Simulation summary

Formula  Space group  Case  Method  Result  measured
RbBaBr3  Pnma  -  DFT (r2SCAN)  density ρ 3.58 g/cm³; energy above the lowest-energy combination of other phases 48 meV/atom; E_coh 3.64 eV per atom  -
PrMgZn2  Fm-3m  -  DFT (r2SCAN)  density ρ 5.80 g/cm³; energy above the lowest-energy combination of other phases -30 meV/atom; DOS(E_F) 0.36 per eV per atom  -
CaSiP2  I-42d  -  r²SCAN+rVV10  density ρ 2.53 g/cm³; energy above the lowest-energy combination of other phases 30 meV/atom; E_coh 4.33 eV per atom  -
Eu2OI2  Ibam  -  DFT (r2SCAN)  density ρ 6.19 g/cm³; energy above the lowest-energy combination of other phases -10 meV/atom; E_coh 4.30 eV per atom; DOS(E_F) 0.06 per eV per atom  -
SrMgTiO4  P21/m  -  DFT (r2SCAN)  density ρ 4.11 g/cm³; energy above the lowest-energy combination of other phases 112 meV/atom; E_coh 6.00 eV per atom  -
Na6MgSeS3  Cmc21  -  DFT (r2SCAN)  density ρ 2.23 g/cm³; energy above the lowest-energy combination of other phases 7 meV/atom; E_coh 3.12 eV per atom  -
tetragonal terbium oxide hydroxide  -  -  DFT (r2SCAN)  density ρ 7.49 g/cm³; energy above the lowest-energy combination of other phases -32 meV/atom  TbO(OH) (monoclinic, P21/m): density = 6980 kg/m³
omeiite (OsAs2)  Pnnm  -  DFT (PBE)  density ρ 10.82 g/cm³; energy above the lowest-energy combination of other phases -160 meV/atom; E_coh 4.99 eV per atom  density = 11.21 g/cm³ (omeiite)
CrMn  P4/mmm  -  DFT (r2SCAN)  density ρ 6.30 g/cm³; energy above the lowest-energy combination of other phases 12 meV/atom; E_coh 3.35 eV per atom; DOS(E_F) 0.41 per eV per atom  -
NiSe2  Pa-3  no spin  r²SCAN+rVV10  density ρ 7.05 g/cm³; E_coh 3.72 eV per atom; DOS(E_F) 0.627 per eV per atom  NiSe2 (penroseite, Pa-3): density = 6.7 g/cm³ (from X-ray cell)
GeSe·2H2O  Cmc21  -  r²SCAN+D4  density ρ 3.35 g/cm³; energy above the lowest-energy combination of other phases 68 meV/atom  -
Na2LiN  Fm-3m  -  DFT (r2SCAN)  density ρ 2.15 g/cm³  -